{"compound": "cubic zinc monoselenide", "system": "B-for-Se substitution (B(Se))", "method": "DD-RSH-CAM", "nearest-neighbour B–Zn distance, charge state -2 [Å]": 2.03, "displacement of B from the lattice site in charge state -2 [Å]": 0.08}
{"compound": "zinc telluride", "space_group": "F-43m", "system": "B-for-Te substitution (B(Te))", "method": "DD-RSH-CAM", "nearest-neighbour B–Zn distance, charge state -1 [Å]": 2.10, "displacement of B from the lattice site in charge state -1 [Å]": 0.25, "nearest-neighbour B–Zn distance, charge state -2 [Å]": 2.06, "displacement of B from the lattice site in charge state -2 [Å]": 0.11, "nearest-neighbour B–Zn distance, charge state -3 [Å]": 2.01, "displacement of B from the lattice site in charge state -3 [Å]": 0.06}